DFT results

Q: What does r²SCAN+rVV10 give for P63/mmc AuSn(10-10) on P-3m1 Ti2O(01-11)?
A: The interfacial work of separation is 2.09 J/m2, the closest atomic contact across the interface is 2.71 angstrom and the contact potential difference is 0.767 eV.

Q: What does r²SCAN+rVV10 give for PtSn2(110) (Fm-3m)/TiSi(001) (Pnma)?
A: The interfacial work of separation is 1.79 J/m2, the closest atomic contact across the interface is 2.45 angstrom and the contact potential difference is 0.545 eV.

Q: What does r²SCAN+rVV10 give for WSi2(001) (I4/mmm)/BiScO3(010) (Cc)?
A: The closest atomic contact across the interface is 1.62 angstrom and the interfacial dipole is 0.852 eV.

Task: estimate the r²SCAN+rVV10 with HSE06 band edges result for R-3m NaYS2(0001) on P-3m1 BaMg2As2(0001).
Answer: valence band step from BaMg2As2 to NaYS2 -1.13 eV and conduction band step from BaMg2As2 to NaYS2 0.480 eV